Calculated properties

When AlN(0001) with 8.0 × 10¹⁴ HF/cm² adsorbed on an initial termination of 75% Al–OH and 25% Al–H₂O (1.00 nm² surface cell) is calculated with HSE06//r2SCAN+rVV10 (remark: a rebuilt layer, which a real surface needn't reach; the polar slab has an unscreened field; the starting surface has a lower form), the shift of the vacuum level from the unmodified surface, relative to the potential deep in the slab is 0.28 eV.
We ran r2SCAN+rVV10 on the initially clean, siloxane-terminated α-quartz SiO₂(0001) surface after adsorption of 4.9 HF molecules per nm² (1.44 nm² surface cell) (remark: a rebuilt layer, which a real surface needn't reach) and found that its shift of the vacuum level from the unmodified surface, relative to the potential deep in the slab is -0.02 eV.
We ran r2SCAN+rVV10 on monolayer-H-terminated 4H-SiC(000-1), one H per surface C atom, after adsorbing 1.0 O per nm² (0.98 nm² surface cell) (remark: a rebuilt layer, which a real surface needn't reach; on the hexagonally stacked one of this polytype's two terraces; this method missed its lab check on level shifts) and found that its shift of the vacuum level from the unmodified surface, relative to the potential deep in the slab is 0.40 eV.
When initially bare InP(110), after adsorbing 2.7 Br per nm² (1.47 nm² cell) is calculated with HSE06//r2SCAN+rVV10 (remark: a rebuilt layer, which a real surface needn't reach; r2SCAN+rVV10 missed its lab check on level shifts), the shift of the vacuum level from the unmodified surface, relative to the potential deep in the slab is 0.94 eV.
We ran rev-vdW-DF2//r2SCAN+rVV10 on diamond(100)-(2×1), with one H on each dimer atom, after replacing 1.0 H per nm² by F (1.01 nm² cell) (remark: r2SCAN+rVV10 missed its lab check on level shifts) and found that its shift of the vacuum level from the unmodified surface, relative to the potential deep in the slab is 0.29 eV.
When Ge(110), with one H on each top Ge atom, after adsorbing 4.4 HF per nm² (1.36 nm² cell) is calculated with HSE06//r2SCAN+rVV10 (remark: a rebuilt layer, which a real surface needn't reach; r2SCAN+rVV10 missed its lab check on level shifts), the shift of the vacuum level from the unmodified surface, relative to the potential deep in the slab is 0.57 eV.
We ran RPBE//r2SCAN+rVV10 on the (10-10) face of GaN, capped with one F per top-layer Ga and one H per top-layer N, after adsorbing 1.0 HF per nm² (0.99 nm² surface cell) and found that its shift of the vacuum level from the unmodified surface, relative to the potential deep in the slab is 0.07 eV.